Calculated properties

We ran HSE06 (relaxed in HSE06) + transition-state theory with r2SCAN prefactors on amorphous gallium zinc oxide (Ga:Zn = 2:1 in atomic ratio) with interstitial hydrogen (168-atom sample no. 1) (remark: a learned potential made the glass; the activation energy is too high, to judge by measurements) and found that its log10 of the defect's diffusivity in cm²/s (at 100 °C, Fermi level at the conduction band minimum, with trapping at charge -1) is -16.3 and its log10 of the defect's diffusivity in cm²/s (at 200 °C, Fermi level at the conduction band minimum, with trapping at charge -1) is -13.0.
When interstitial hydrogen in amorphous indium hafnium zinc oxide (In:Hf:Zn = 3:1:2) (145-atom sample no. 6) is calculated with HSE06 (relaxed in HSE06) + transition-state theory with r2SCAN prefactors (remark: a learned potential made the glass; the activation energy is too high, to judge by measurements on In-Ga-Zn oxides; corrected for the glass's own relaxation), the log10 of the defect's diffusivity in cm²/s (charge +1, at 100 °C) is -23.3, the log10 of the defect's diffusivity in cm²/s (charge +1, at 200 °C) is -18.5, the log10 of the defect's diffusivity in cm²/s (charge +1, at 300 °C) is -15.4 and the log10 of the defect's diffusivity in cm²/s (charge +1, at 400 °C) is -13.2.
When H_i in a-Ga₂O₃ (mean over samples) is calculated with HISS + transition-state theory with r2SCAN prefactors (remark: a learned potential made the glass; the activation energy is too high, to judge by measurements), the log10 of the defect's diffusivity in cm²/s (at 100 °C, Fermi level at the conduction band minimum, with trapping at charge -1) is -29.1, the log10 of the defect's diffusivity in cm²/s (at 200 °C, Fermi level at the conduction band minimum, with trapping at charge -1) is -23.2, the log10 of the defect's diffusivity in cm²/s (at 300 °C, Fermi level at the conduction band minimum, with trapping at charge -1) is -19.4 and the log10 of the defect's diffusivity in cm²/s (at 400 °C, Fermi level at the conduction band minimum, with trapping at charge -1) is -16.7.
When interstitial H in amorphous In-Al-Zn oxide (In:Al:Zn = 3:1:2) (154-atom sample no. 4) is calculated with HSE06 (relaxed in HSE06) + transition-state theory with r2SCAN prefactors (remark: a learned potential made the glass; the activation energy is too high, to judge by measurements on In-Ga-Zn oxides), the log10 of the defect's diffusivity in cm²/s (charge +1, at 100 °C) is -20.9, the log10 of the defect's diffusivity in cm²/s (charge +1, at 200 °C) is -16.8, the log10 of the defect's diffusivity in cm²/s (charge +1, at 300 °C) is -14.2 and the log10 of the defect's diffusivity in cm²/s (charge +1, at 400 °C) is -12.4.
We ran HSE06 + transition-state theory with r2SCAN prefactors on interstitial hydrogen in amorphous indium gallium zinc oxide (In:Ga:Zn = 2:3:1) (174-atom sample no. 6) (remark: a learned potential made the glass; the activation energy is too high, to judge by measurements) and found that its log10 of the defect's diffusivity in cm²/s (charge +1, at 100 °C) is -19.3, its log10 of the defect's diffusivity in cm²/s (charge +1, at 200 °C) is -15.6, its log10 of the defect's diffusivity in cm²/s (charge +1, at 300 °C) is -13.3 and its log10 of the defect's diffusivity in cm²/s (charge +1, at 400 °C) is -11.6.
We ran HSE06 + transition-state theory with r2SCAN prefactors on interstitial hydrogen in amorphous indium gallium zinc oxide (In:Ga:Zn = 2:1:1) (mean over samples) (remark: a learned potential made the glass; the activation energy is too high, to judge by measurements) and found that its log10 of the defect's diffusivity in cm²/s (at 100 °C, Fermi level at the conduction band minimum, with trapping at charge -1) is -18.2.
We ran r2SCAN + transition-state theory on interstitial hydrogen in amorphous indium gallium zinc oxide (In:Ga:Zn = 2:1:2) (161-atom sample no. 6) (remark: a learned potential made the glass; the activation energy is too high, to judge by measurements) and found that its log10 of the defect's diffusivity in cm²/s (charge +1, at 100 °C) is -16.9, its log10 of the defect's diffusivity in cm²/s (charge +1, at 200 °C) is -13.6, its log10 of the defect's diffusivity in cm²/s (charge +1, at 300 °C) is -11.4 and its log10 of the defect's diffusivity in cm²/s (charge +1, at 400 °C) is -9.9.
When interstitial hydrogen in amorphous indium gallium zinc oxide (In:Ga:Zn = 1:4:1) (174-atom sample no. 5) is calculated with HSE06 (relaxed in HSE06) + transition-state theory with r2SCAN prefactors (remark: a learned potential made the glass; the activation energy is too high, to judge by measurements), the log10 of the defect's diffusivity in cm²/s (at 300 °C, Fermi level at the conduction band minimum, with trapping at charge -1) is -13.4.
When amorphous indium tungsten oxide (In:W = 14:1 in atomic ratio) with interstitial hydrogen (mean over samples) is calculated with HISS + transition-state theory with r2SCAN prefactors (remark: a learned potential made the glass; the activation energy is too high, to judge by measurements on In-Ga-Zn oxides), the log10 of the defect's diffusivity in cm²/s (at 100 °C, Fermi level at the conduction band minimum, with trapping at charge -1) is -19.6, the log10 of the defect's diffusivity in cm²/s (at 200 °C, Fermi level at the conduction band minimum, with trapping at charge -1) is -15.8, the log10 of the defect's diffusivity in cm²/s (at 300 °C, Fermi level at the conduction band minimum, with trapping at charge -1) is -13.3 and the log10 of the defect's diffusivity in cm²/s (at 400 °C, Fermi level at the conduction band minimum, with trapping at charge -1) is -11.5.
We ran HSE06 (relaxed in HSE06) + transition-state theory with r2SCAN prefactors on H_i in a-SnO₂ (156-atom sample no. 3) (remark: a learned potential made the glass; the activation energy is too high, to judge by measurements on In-Ga-Zn oxides) and found that its log10 of the defect's diffusivity in cm²/s (charge +1, at 100 °C) is -17.2, its log10 of the defect's diffusivity in cm²/s (charge +1, at 200 °C) is -14.0, its log10 of the defect's diffusivity in cm²/s (charge +1, at 300 °C) is -12.0 and its log10 of the defect's diffusivity in cm²/s (charge +1, at 400 °C) is -10.6.
When interstitial hydrogen in amorphous indium gallium zinc oxide (In:Ga:Zn = 1:1:2) (162-atom sample no. 6) is calculated with DD-PBE0 + transition-state theory with r2SCAN prefactors (remark: a learned potential made the glass; the activation energy is too high, to judge by measurements), the log10 of the defect's diffusivity in cm²/s (charge +1, at 100 °C) is -16.9, the log10 of the defect's diffusivity in cm²/s (charge +1, at 200 °C) is -13.7, the log10 of the defect's diffusivity in cm²/s (charge +1, at 300 °C) is -11.6 and the log10 of the defect's diffusivity in cm²/s (charge +1, at 400 °C) is -10.1.
We ran HSE06 (relaxed in HSE06) + transition-state theory with r2SCAN prefactors on H at an interstitial site in low-density amorphous InGaZnO₄, ρ = 4.75 g cm⁻³ (mean over samples) (remark: a learned potential made the glass; the activation energy is too high, to judge by measurements) and found that its log10 of the defect's diffusivity in cm²/s (charge +1, at 100 °C) is -20.5, its log10 of the defect's diffusivity in cm²/s (charge +1, at 200 °C) is -16.5, its log10 of the defect's diffusivity in cm²/s (charge +1, at 300 °C) is -14.0 and its log10 of the defect's diffusivity in cm²/s (charge +1, at 400 °C) is -12.1.